Computed values

Compound	System	Method	Remark	Thermochemical threshold energy at 0 K [eV]
gas-phase dissociative electron attachment e⁻ + SbMe2(NEt2) → SbMe(NEt2)⁻ + CH3	-	r2SCAN-D4//ωB97X-D3(BJ)	not checked against measurements	1.29
ionizing collision of an electron with a free MoCl<sub>4</sub>Br molecule producing MoCl<sub>3</sub>Br + Cl⁺ + 2e	-	CCSD(T)//ωB97X-D3(BJ)	not checked against measurements; some of this molecule's thresholds have a large triples correction	14.76
the gas-phase ion-pair formation e⁻ + HfCl4(C2H4) → HfCl4⁻ + C2H4⁺ + e⁻	-	CCSD(T)//ωB97X-D3(BJ)	not checked against measurements	9.50
the gas-phase dissociative ionization e⁻ + GeCl2(OEt) → GeCl(OEt) + Cl⁺ + 2 e⁻	-	CCSD(T)//ωB97X-D3(BJ)	not checked against measurements	14.68
gas-phase ion-pair dissociation e⁻ + CoBr(CO)<sub>3</sub> → Co(CO)<sub>3</sub>⁺ + Br⁻ + e⁻	-	CCSD(T)//ωB97X-D3(BJ)	not checked against measurements; some of this molecule's thresholds have a large triples correction; a ground state's spin is unsure	7.01
gas-phase dissociative ionization e⁻ + PhNMe2 → Ph + NMe2⁺ (rearranged) + 2 e⁻	parent molecule: N,N-dimethylaniline	ωB97M-V//ωB97X-D3(BJ)	-	9.76
gas-phase dissociative electron attachment e⁻ + Sc(OEt)3 → Sc(OEt)2 + OEt⁻	-	B2GP-PLYP-D3(BJ)//ωB97X-D3(BJ)	not checked against measurements	3.32
gas-phase dissociative ionization e⁻ + Nb(NtBu)Cl → Nb(NtBu)⁺ + Cl + 2 e⁻	-	CCSD(T)//ωB97X-D3(BJ)	not checked against measurements; some of this molecule's thresholds have a large triples correction	11.22
gas-phase ion-pair formation e⁻ + AlCl2(iPr-amd) → AlCl2⁻ + iPr-amd⁺ (rearranged) + e⁻	iPr-amd: N,N'-diisopropylacetamidinato	r2SCAN-D4//ωB97X-D3(BJ)	not checked against measurements	8.79
gas-phase dissociative ionization e⁻ + Te(tBu)Cl → Te(tBu) + Cl⁺ + 2 e⁻	-	r2SCAN-D4//ωB97X-D3(BJ)	not checked against measurements	15.77
gas-phase ion-pair formation e⁻ + WMe5 → WMe4⁺ + CH3⁻ + e⁻	-	CCSD(T)//ωB97X-D3(BJ)	not checked against measurements	8.42
gas-phase ion-pair formation e⁻ + SiBr(NMe2)3 → SiBr(NMe2)2⁻ + NMe2⁺ (rearranged) + e⁻	-	B2GP-PLYP-D3(BJ)//ωB97X-D3(BJ)	not checked against measurements	8.18